[GGA-PBEsol] Ta at the Σ9 (221)[1-10] symmetric tilt boundary in body-centred cubic Mo, solute coverage 1.12 atoms/nm² (remark: the same calculation in r2SCAN missed its lab check): min. E_seg, E(most stable segregation site) − E(most stable site in bulk Mo) = -0.35 eV